| formula | space group | system | theory | remark | strain energy [meV atom⁻¹] | mean biaxial stress (tension positive) [GPa] |
|---|---|---|---|---|---|---|
| NbCrSe$_2$ | P$\bar{6}$m2, No. 187 | -1% biaxial strain in the (10-10) plane | MACE-MPA-0 (machine-learned potential) | not the ground state | 2.949 | -2.138 |